DFT results

According to RPBE, Mg2Cd2Zn3Se7 (space group R3m) has a compression modulus of 49 GPa.